When ordered InSbS$_{1.5}$Se$_{1.5}$ (R3m, #160) is calculated with r2SCAN+D3(BJ) (remark: without LO-TO splitting), the maximum zone-center phonon frequency (no LO-TO splitting) is 278 cm^-1. We ran MACE-MPA-0 (machine-learned potential) on Nb4N4S3O (P1) and found that its atomic volume is 14.3 Å³/atom. We ran PBEsol+DMFT on BaMnPF (P4/nmm, #129) and found that its maximum PM-phase persistent d-shell moment is 4.645 Bohr magnetons and its maximum equal-time d-shell moment is 4.686 Bohr magnetons. We ran r2SCAN+D3(BJ) on SnH4 (C2/c) (at 3 GPa) (remark: without LO-TO splitting) and found that its maximum zone-center phonon frequency (no LO-TO splitting) is 1977 cm^-1. When tantalum(IV) sulfide (R$\bar{3}$m, #166) (+4.5% [11$\bar{2}$0]/[1$\bar{1}$00] shear strain) is calculated with HSE06+D3(BJ), the lowest optical phonon frequency at Γ (imaginary shown as negative) is 236.2 cm^-1. We ran r2SCAN on hafnium monosilicide (Fm$\bar{3}$m, #225) and found that its E$_{f}$ is -0.60 eV per atom. In the lab, HfSi (Pnma) shows a formation enthalpy of -142 kJ/mol (298 K). We ran optPBE-vdW on ordered TaSi$_{0.5}$Ge$_{1.5}$ (P3m1, #156) and found that its E$_{f}$ is 0.70 eV per atom. We ran LDA on MgZr$_{3}$N (magnesium zirconium nitride) (Pmmm, #47) (uniaxial strain ∥ [100]: -3.6%, transverse dimensions constant) and found that its D(E) averaged from about 0.2 eV below to about 0.2 eV above E$_{F}$ is 0.670 states/eV per atom. When intermetallic LaIr$_{2}$Al$_{3}$ (P6/mmm, #191) is calculated with MACE-MPA-0 (machine-learned potential), the incompressibility is 120 GPa. When CuAuIn (Imma) is calculated with r2SCAN, the atomic volume is 19.1 Å³/atom. When BaFe$_{2}$PAs (I4mm, #107) (uniaxially strained by -1.5% along [100]) is calculated with r2SCAN, the atomic volume is 18.5 Å³/atom. When RbIF$_{6}$ (R$\bar{3}$m, #166) is calculated with PBEsol, the incompressibility is 13 GPa. We ran HISS on SrZn$_{2}$AlGe (strontium zinc aluminum germanide) (I4mm, #107) and found that its lowest optical phonon frequency at Γ (imaginary shown as negative) is 82.65 cm^-1. When InSnSb$_{2}$ (indium tin antimonide) (R$\bar{3}$m, #166) is calculated with HISS, the lowest optical phonon frequency at Γ (imaginary shown as negative) is 79.98 cm^-1. We ran HSE06 on Ga$_2$Mn$_2$Y (I4/mmm, no. 139) (remark: not the ground state) and found that its theoretical band gap is 0.00 eV. We ran SevenNet-0 (machine-learned potential) on NaRhS$_{2}$ (sodium rhodium sulfide) (P$\bar{3}$m1, #164) (uniaxial strain ∥ [11$\bar{2}$0]: +2%, transverse dimensions constant) and found that its strain energy is 2.491 meV per atom and its uniaxial stress σ (positive in tension) is 2.159 GPa. We ran r2SCAN on Sn5SiC6 (Cm) and found that its atomic volume is 15.4 Å³/atom. When Sr$_{2}$Ru$_{2}$NiIrAs$_{4}$ (C222, #21) is calculated with PBEsol (remark: without LO-TO splitting), the maximum zone-center phonon frequency (no LO-TO splitting) is 277 cm^-1. We ran HSE06 on Ag2Ga2SSe3 (C2) (+1.6% biaxial strain in the (001) plane, other dimensions held) and found that its average nearest-neighbor distance is 2.437 Å, its d$_{min}$(Ga–first shell) is 2.328 Å and its longest Ga bond length in the first coordination shell is 2.442 Å. We ran HSE06 on C11b Cr$_{2}$Al (uniaxially strained by +1% along [100]) and found that its D(E) averaged from about 0.2 eV below to about 0.2 eV above E$_{F}$ is 0.461 states/eV per atom, its avg. Fermi velocity v$_{F}$ is 4.944 10⁵ m/s, its strain energy is 1.475 meV per atom and its uniaxial stress σ (positive in tension) is 3.587 GPa. When intermetallic Sr$_{2}$Ag$_{3}$AuAl$_{6}$ (P$\bar{6}$m2, #187) is calculated with r2SCAN+SOC (remark: doubtful: it includes the strain energy of another functional's geometry), the E$_{f}$ is -0.38 eV per atom. When Hf$_{3}$S$_{5}$Te (R3, #146) is calculated with PET-OMat-S+D3(BJ) (machine-learned potential), the G$_{VRH}$ is 25.51 GPa, the modulus of elasticity (Hill average) is 61.21 GPa, the elastic stiffness coefficient c$_{11}$ is 120.5 GPa, the elastic stiffness coefficient c$_{12}$ is 20.10 GPa, the elastic stiffness coefficient c$_{13}$ is 8.31 GPa and the elastic stiffness coefficient c$_{33}$ is 38.82 GPa. We ran PBEsol on BaScCuS$_{3}$ (barium scandium copper sulfide) (Cmcm, #63) and found that its E$_{f}$ is -1.73 eV per atom. When ScPdCuGe$_{2}$ (scandium palladium copper germanide) (I$\bar{4}$m2, #119) (-3.6% isotropic strain within the (001) plane) is calculated with r2SCAN, the atomic volume is 15.8 Å³/atom.